{"compound": "La4SnGe3", "space_group": "Cm", "system": "-3% biaxial strain in the (010) plane, other dimensions held", "method": "PET-OMat-S (machine-learned potential)", "energy relative to the unstrained cell [meV/atom]": 24.02, "mean in-plane stress, positive in tension [GPa]": -4.702}
{"compound": "GeS₂", "space_group": "P4₂/nmc", "system": "[100], [001] shear strain component = +3.6%", "method": "LDA", "energy relative to the unstrained cell [meV/atom]": 0.995, "shear stress [GPa]": 0.421}
{"compound": "hcp Mg", "space_group": "P63/mmc", "system": "-2.4% uniaxial strain along [11-20]", "method": "EAM (force field)", "energy relative to the unstrained cell [meV/atom]": 2.297, "uniaxial stress, positive in tension [GPa]": -1.299}
{"compound": "CdO", "space_group": "I4/m", "system": "uniaxial strain ε = +2.4% along [100]", "method": "r²SCAN", "energy relative to the unstrained cell [meV/atom]": 1.568, "uniaxial stress, positive in tension [GPa]": 1.195}